formula & space group & functional & calculated band gap [eV] \\
\hline
PPtS & P2$_{1}$3 & HSE & 0.00 \\
CsTe$_{3}$ZnZr & P2$_{1}$/m & HSE & 0.00 \\
C$_{13}$H$_{15}$N$_{3}$O$_{2}$S & P$\bar{1}$ & HSE & 5.24 \\
Cu$_{4}$PdSc & F$\bar{4}$3m & r²SCAN & 0.00 \\
C$_{12}$H$_{17}$ClFNO & P2$_{1}$ & HSE & 5.20 \\
FeO$_{12}$V$_{5}$ & P1 & r2SCAN+U & 0.27 \\
La2AgAuSn2 & P3m1 & HSE & 0.00 \\
O$_{6}$TeW & R$\bar{3}$ & HSE & 3.39 \\
SrPdIn2 & Cmcm & r²SCAN & 0.00 \\
AgPS4 & P-1 & HSE & 1.15 \\
Cs$_{6}$GaSb$_{3}$ & P2$_{1}$/m & r2SCAN+rVV10 & 1.00 \\
Cs2K2TiO4 & I-42m & HSE & 4.27 \\